Computed values

| formula | space group | system | theory | remark | result | measured |
|---|---|---|---|---|---|---|
| Au1 In1 S1 Se1 | R3m | P = 4 GPa | PBE | - | electronic DOS in a window of about ±0.2 eV centered on the Fermi energy 0.454 states/eV per atom; avg. Fermi velocity vF 5.545 10⁵ m/s | - |
| Al2 As4 B1 Ga1 | Cm | P = 2 GPa | optB88-vdW | doubtful: the gap is so narrow that the bands may be crossed or inverted | calculated minimum direct band gap 0.635 eV | - |
| Al4 In1 N6 Sc1 | Cm | - | revPBE | doubtful: it includes the strain energy of another functional's geometry | E_f -1.19 eV/atom | - |
| Ge2 Sn1 Te3 | I4/mmm | P = 3 GPa | PET-OMat-S (machine-learned potential) | - | mean atomic volume 27.4 Å³ per atom | - |
| ordered ZnSe0.5Te0.5 | P3m1 | - | GLLB-SC | - | directionally averaged hole effective mass (harmonic mean) 0.261 m0 | - |
| Ag3 Cl4 Li1 | P-43m | - | PET-OMat-S (machine-learned potential) | - | E_f -0.94 eV/atom | - |
| ZnS | P3m1 | +2.4% biaxial strain in the (0001) plane, other dimensions held | PET-OMat-S (machine-learned potential) | - | E_strained − E_unstrained 11.68 meV atom⁻¹; ⟨σ∥⟩ (tension positive) 3.653 GPa | - |
| α-KHF2 | - | uniaxial strain ∥ [110]: -1.5% | PBEsol | - | calculated energy band gap 7.07 eV | - |
| Al1 Ga1 In2 O6 | P-6m2 | uniaxial strain ∥ [0001]: +3% | PBE | - | average transverse strain -0.814 % | - |
| Co3 Pt1 Si4 | R3 | - | PET-OMat-S (machine-learned potential) | - | E_f -0.52 eV/atom | - |
| Ag3 Au1 In1 | R3m | (0001) in-plane biaxial strain of -3% | PBEsol | - | strain component in the direction normal to (0001) 2.843 % | - |
| Al3 Co1 Ti2 | Pmm2 | - | r2SCAN | - | net magnetic moment μ 0.21 μB per atom | - |
| Li1 Rh1 Sc2 | Fm-3m | - | PBEsol | - | mean atomic volume 17.0 Å³ per atom | - |
| In2 La1 Sn1 | P4/mmm | - | PBE | - | incompressibility 52 GPa | - |
| Co1 Ni1 Si2 | Pmn21 | - | PBE | - | unit cell dimension a 3.159 Å; b-axis lattice constant 5.221 Å; c lattice constant 5.801 Å; crystallographic density Dx 6.033 g/cm³; avg. NN distance rNN 2.278 Å; shortest center-to-vertex distance in the Co coordination polyhedron 2.292 Å | - |
| MnFePtNi5 | Immm | - | PBEsol | - | mean atomic volume 11.4 Å³ per atom | - |
| Ge1 Ni2 Pt2 Si1 | Cm | - | PBEsol | - | E_f -0.47 eV/atom | - |
| Co1 Ru2 W1 | P4/mmm | - | PBEsol | - | elastic stiffness c13 266.1 GPa; elastic stiffness c33 470.5 GPa; elastic stiffness c44 234.7 GPa; direction-averaged Drude plasma frequency 5.874 eV; basal-plane Drude plasma energy ħω_p 6.015 eV; free-carrier plasma energy in the c direction 5.582 eV | - |
| rutile GeO2 | P42/mnm | - | PBE+D3(BJ)-ATM | without LO-TO splitting | highest optical phonon frequency at Γ 805 cm^-1 | highest zone-centre phonon = 870 cm⁻¹ (rutile, B2g Raman) |
| MnP-type RuAs | - | uniaxial strain ∥ [001]: -3% | AM05 | - | electronic DOS in a window of about ±0.2 eV centered on the Fermi energy 0.947 states/eV per atom | - |
| O6 Sr2 Ti1 Zr1 | P4mm | - | PBE | - | mean atomic volume 13.7 Å³ per atom | - |
| Cr1 K2 O4 | Cmcm | - | PBEsol | - | Debye temperature (elastic) 285.4 K | - |
| C1 Si1 | C2/m | - | PBEsol | - | isotropic shear modulus μ (Hill approximation) 153.2 GPa; Young's modulus E in the Hill approximation 365.8 GPa; Poisson's ratio νH in the Hill approximation 0.194; polycrystalline longitudinal sound velocity 11.41 km/s; S-wave velocity of the polycrystalline material 7.030 km/s; Debye temperature (elastic) 1047 K | C1 Si1 (3C, F-43m): Debye temperature = 1200 K (300 K); C1 Si1 (phase not stated): shear modulus = 168 GPa (298 K), Young's modulus = 410 GPa (ceramic, 293 K), Poisson's ratio = 0.19 (ceramic, sintered), longitudinal speed of sound = 11.82 km/s (ceramic, 293 K, sintered), transverse speed of sound = 7.27 km/s |
| Mo4SSe7 | Cm | at 3 GPa | PBE+D3(BJ) | - | mean atomic volume 18.5 Å³ per atom | - |
| TiMoSe2Te2 | - | sheet, on the lattice of WMoSe2Te2 | r2SCAN | - | calculated energy band gap 0.00 eV | - |
| O8 Si1 Zr3 | P4/mmm | - | HSEsol | - | calculated minimum direct band gap 1.996 eV | - |
| Ge1 Si3 Ti1 Zr1 | C2 | (001) in-plane biaxial strain of -3% | PBE | - | unit cell dimension a 4.877 Å; b-axis lattice constant 8.340 Å; c lattice constant 5.084 Å; crystallographic density Dx 5.407 g/cm³; avg. NN distance rNN 2.624 Å; shortest center-to-vertex distance in the Ti coordination polyhedron 2.650 Å | - |
| Ni2AsBr | P-6m2 | - | r2SCAN | - | E_f -0.14 eV/atom | - |
| zinc blende CdS | - | under biaxial strain of +3% in the (001) plane, other dimensions fixed | PBE0 | - | calculated energy band gap 2.27 eV | unstrained CdS (sphalerite, F-43m): band gap = 2.42 eV (298 K) |
| ordered AlAs0.5Sb0.5 | Cm | - | mBJ | - | calculated minimum direct band gap 1.271 eV | - |
| Au1 Ni1 Sn2 | P-3m1 | - | r2SCAN | - | electronic DOS in a window of about ±0.2 eV centered on the Fermi energy 0.424 states/eV per atom; avg. Fermi velocity vF 7.764 10⁵ m/s | - |
| B1 In1 N1 P1 | P3m1 | - | SCAN | without LO-TO splitting | highest optical phonon frequency at Γ 923 cm^-1 | - |